Calculated properties

1. amorphous Si44O66 cell representing SiOₓ at x = 1.5, reaction Si-Si + H2 → Si-H + H-Si of one molecule with one Si-Si bond, at one 2.36 Å bond picked for a low transition state and for a low product, with the attacked Si bonded to 2 O and 2 Si, and the leaving Si to 2 O and 2 Si at angles of 100°, 101° and 108° to the bond, in the product: r2SCAN+rVV10 (remark: the glass is a bond-switching model) partial charge of the attacked silicon from Bader analysis 2.09 e, net atomic charge of the leaving Si from Bader analysis 2.28 e, Bader effective charge of the attacking H atom from the molecule -0.68 e, AIM charge on the hydrogen atom being transferred -0.65 e
2. hydrogenated amorphous silicon-carbon alloy (a-SiC:H) with 42 at.% H (model composition Si40C44H60), reaction Si-C + CH3OH → Si-OCH3 + H-C of one molecule with one Si-C bond, at one 1.89 Å bond picked for a low product, with the attacked Si bonded to 4 C, and the leaving C to 1 H and 3 Si at angles of 84°, 113° and 116° to the bond, before the molecule comes: r2SCAN+rVV10 (remark: the glass is a bond-switching model) partial charge of the attacked silicon from Bader analysis 2.78 e, net atomic charge of the leaving C from Bader analysis -2.03 e
3. SiOCN (amorphous, 11 at% H, model formula Si40O40N18C10H14), reaction Si-O + H2S → Si-SH + H-O of one molecule with one Si-O bond, at one 1.63 Å bond picked for a low transition state, with the attacked Si bonded to 4 O, and the leaving O to 2 Si at an angle of 156° to the bond, before the molecule comes: r2SCAN+rVV10 (remark: the glass is a bond-switching model) partial charge of the attacked silicon from Bader analysis 3.26 e, net atomic charge of the leaving O from Bader analysis -1.63 e
4. amorphous Si40O70 cell representing SiOₓ at x = 1.75, reaction Si-O + HCl → Si-Cl + H-O of one molecule with one Si-O bond, at one 1.63 Å bond picked as typical, with the attacked Si bonded to 4 O, and the leaving O to 2 Si at an angle of 137° to the bond, before the molecule comes: r2SCAN+rVV10 (remark: the glass is a bond-switching model) partial charge of the attacked silicon from Bader analysis 3.26 e, net atomic charge of the leaving O from Bader analysis -1.63 e